First-principles data

Task: estimate the GGA-PBEsol result for ScCo$_{4}$Al [F$\bar{4}$3m].
Answer: lattice parameter a 6.649 Å

Q: What does r²SCAN give for Pt$_{3}$In$_{8}$Ga [Pm$\bar{3}$m]?
A: The lattice parameter a is 6.448 Å, the theoretical density is 9.748 g/cm^3, the nearest-neighbor distance averaged over all atoms is 2.781 Å and the closest atom–atom distance is 2.776 Å.

Task: estimate the r²SCAN result for Ga-site Zn (Zn$_{\mathrm{Ga}}$) in LaPt$_{4}$CuGa$_{2}$ [R$\bar{3}$m] (12.5% Zn).
Answer: lattice parameter a 4.254 Å, cell parameter along the c axis 26.68 Å, average distance from the impurity site to the 7 nearest atoms 2.625 Å and ΔV$_{atom}$/V$_{atom}$ -0.127 %

Task: estimate the r²SCAN result for La$_{2}$AgSn$_{2}$ [P4/mbm].
Answer: lattice parameter a 7.775 Å, cell parameter along the c axis 4.835 Å, theoretical density 7.081 g/cm^3, nearest-neighbor distance averaged over all atoms 3.064 Å and closest atom–atom distance 2.912 Å

Task: estimate the GGA-PBEsol result for a (111)-oriented film of Pd$_{2}$Ni$_{6}$N (about 8 Å thick (on the ordered crystal's own axes)).
Answer: lattice parameter a 5.169 Å, nearest-neighbor distance averaged over all atoms 2.012 Å and thickness t measured between outermost atomic centres 6.497 Å

Q: What does r²SCAN give for Sn-site Cd (Cd$_{\mathrm{Sn}}$) in NiCuSn$_{4}$ [P4/mmm] (1 in 16)?
A: The lattice parameter a is 4.453 Å, the cell parameter along the c axis is 6.321 Å, the average distance from the impurity site to the 10 nearest atoms is 2.966 Å and the ΔV$_{atom}$/V$_{atom}$ is -0.799 %.

Task: estimate the r²SCAN result for AuIn [P6$_{3}$/mmc].
Answer: lattice parameter a 4.283 Å and cell parameter along the c axis 5.630 Å

Task: estimate the r²SCAN result for SrMg$_{6}$La$_{5}$ [Immm].
Answer: lattice parameter a 5.670 Å, lattice parameter b 8.021 Å, cell parameter along the c axis 17.00 Å, theoretical density 3.986 g/cm^3, nearest-neighbor distance averaged over all atoms 3.433 Å and closest atom–atom distance 3.408 Å